orthorhombic CoAgCu2 in Pmm2, orthorhombic, -0.8% strain applied along the [001] axis; PET-OMat-S (machine-learned potential); energy relative to the unstrained cell 0.299 meV/atom; uniaxial stress, positive in tension -0.882 GPa
BaCaW2O8 in I-4, -1.5% biaxial strain in the (001) plane; AM05; theoretical smallest direct gap 4.314 eV